We ran r2SCAN on monoclinic CaIn2Sn8Sr (space group #12) and found that its compression modulus is 40 GPa.
When Ti<sub>3</sub>CuN (space group P6<sub>3</sub>/mmc) is calculated with PBEsol, the lowest q = 0 optical phonon frequency ν<sub>opt</sub> (minus sign if imaginary) is 23.50 cm^-1.
We ran HSE06 on HfNi<sub>6</sub>Sn (space group P4/mmm) and found that its formation enthalpy is -0.33 eV/atom.
We ran SevenNet-0+D3(BJ) (machine-learned potential) on HfPdGe (space group F-43m) and found that its G<sub>VRH</sub> is 18.20 GPa, its E<sub>Hill</sub> is 52.35 GPa, its elastic stiffness coefficient c<sub>11</sub> is 157.8 GPa, its elastic stiffness coefficient c<sub>12</sub> is 133.6 GPa, its elastic stiffness coefficient c<sub>44</sub> is 23.89 GPa and its ν<sub>H</sub> is 0.438.
We ran LDA on V<sub>2</sub>Ga (space group I4/mmm) and found that its formation enthalpy is -0.23 eV/atom.
When ZnPtH6 (space group R-3) is calculated with HSE06, the calculated band gap is 1.17 eV.
When Au<sub>2</sub>B (space group P6<sub>3</sub>/mmc) is calculated with PBEsol, the compression modulus is 177 GPa.
We ran AM05 on RbYLuF<sub>7</sub> (space group Amm2) and found that its effective mass of electrons is 0.56 m₀.
We ran LDA on GaAl<sub>3</sub>Sb<sub>3</sub>As (space group Pm) and found that its orientationally averaged effective hole mass (harmonic average) is 0.130 m₀, its G<sub>VRH</sub> is 33.00 GPa, its E<sub>Hill</sub> is 83.72 GPa, its ν<sub>H</sub> is 0.269 and its empirically predicted hardness H<sub>V</sub> is 4.983 GPa.
We ran HSE06 on B<sub>2</sub>NP (space group P3m1) and found that its formation enthalpy is -0.30 eV/atom.
We ran PET-MAD-S 1.6+D3(BJ) (machine-learned potential) on In4Se3S (space group R3m) (at 0.5 GPa) and found that its lowest q = 0 optical phonon frequency ν<sub>opt</sub> (minus sign if imaginary) is 21.31 cm^-1.
When Ti<sub>4</sub>C<sub>3</sub>Si (space group Pmm2) is calculated with r2SCAN, the cell volume per atom is 12.4 Å3/atom.
We ran PBEsol on Al<sub>3</sub>Au<sub>2</sub>Zn (space group P4/mmm) and found that its compression modulus is 109 GPa.
When RbCdAs (space group P4/nmm) (at the lattice parameters of KCdAs) is calculated with HSE06, the calculated band gap is 1.12 eV.
When NbW (space group P4/nmm) is calculated with r2SCAN (remark: without LO-TO splitting), the highest-frequency Γ mode without LO–TO splitting is 257 cm^-1.
We ran r2SCAN+SOC on MoRu (space group P-6m2) and found that its D(E) averaged from about 0.2 eV below to about 0.2 eV above E<sub>F</sub> is 0.844 states/eV per atom and its Fermi velocity averaged over the Fermi surface is 5.238 10⁵ m/s.